Simulation summary

rev-vdW-DF2 run on monoclinic PtPdSe2S2 (P21, no. 4), -1.5% uniaxial strain along [100] finished: longest Pd–neighbour distance in the first coordination sphere = 2.457 Å, mean strain normal to the load axis = 0.706 %
rVV10 run on triclinic PdPtSe4O10 (P-1, no. 2), +0.8% uniaxial strain along [001] finished: longest Pd–neighbour distance in the first coordination sphere = 2.065 Å, mean strain normal to the load axis = -0.228 %
DFT (LDA) run on PdNiSi2 (Pmn21), +1% biaxial strain in the (010) plane finished: longest Pd–neighbour distance in the first coordination sphere = 2.798 Å, εzz (z normal to the (010) plane) = -0.849 %
DFT (PBEsol) run on Pt3PdSi4 (Pm), +2.4% biaxial strain in the (100) plane finished: longest Pd–neighbour distance in the first coordination sphere = 2.962 Å, εzz (z normal to the (100) plane) = -2.127 %
DFT (PBE) run on orthorhombic Pd5In3 (Pbam, no. 55), -0.5% biaxial strain in the (010) plane finished: longest Pd–neighbour distance in the first coordination sphere = 3.433 Å, εzz (z normal to the (010) plane) = 0.493 %
DFT (PBEsol) run on monoclinic ordered PdNiGe0.5Si1.5 (Pm, no. 6), +3% biaxial strain in the (001) plane finished: longest Pd–neighbour distance in the first coordination sphere = 2.936 Å, εzz (z normal to the (001) plane) = -3.403 %
DFT (PBE) run on monoclinic PdNi3Ge2Si2 (Pm, no. 6), +0.75% biaxial strain in the (010) plane finished: longest Pd–neighbour distance in the first coordination sphere = 2.940 Å, εzz (z normal to the (010) plane) = -1.076 %
DFT (PBE) run on Ce4AuPdCu2 (Pmmm), at 1 GPa finished: longest Pd–neighbour distance in the first coordination sphere = 3.204 Å, volume change = -1.587 %
DFT (PBEsol) run on orthorhombic Ba2Pt5Pd5 (Cmmm, no. 65), -0.75% biaxial strain in the (001) plane finished: longest Pd–neighbour distance in the first coordination sphere = 2.706 Å, εzz (z normal to the (001) plane) = 0.565 %
DFT (PBE) run on monoclinic PdNiGeSi (P21/m, no. 11), +3% biaxial strain in the (001) plane finished: longest Pd–neighbour distance in the first coordination sphere = 2.936 Å, εzz (z normal to the (001) plane) = -3.446 %
DFT (PBEsol) run on PdNi3 (Cmmm), -2.4% biaxial strain in the (100) plane finished: longest Pd–neighbour distance in the first coordination sphere = 2.592 Å, εzz (z normal to the (100) plane) = 2.280 %
DFT (PBE) run on orthorhombic FePtPdNi (Pmmm, no. 47), -1% uniaxial strain along [001] finished: longest Pd–neighbour distance in the first coordination sphere = 2.718 Å, mean strain normal to the load axis = 0.368 %